First-principles data

PBE gives an atomically thin sheet of BiSnSbTe4 (-1.5% in-plane biaxial strain) an electron band mass of 0.11 m_0.

PW91 predicts that CuAgN (P63/mmc) (initial structure: P63/mmc) has an average DOS within approximately ±0.2 eV of the Fermi level of 0.619 states/eV per atom.

PBE+D3(BJ) predicts that Ga4Te2SeS (P3m1) has a lowest zone-center optical phonon frequency (negative if imaginary) of 20.00 cm-1.

MACE-MPA-0 (machine-learned potential) predicts that cubic perovskite PbSnO3 (Pm-3m) has a modulus of rigidity (Hill average) of 76.28 GPa, a Young's modulus (Voigt–Reuss–Hill average) of 195.3 GPa, an elastic stiffness coefficient c11 of 258.2 GPa, an elastic stiffness coefficient c12 of 93.35 GPa and an elastic stiffness coefficient c44 of 72.43 GPa.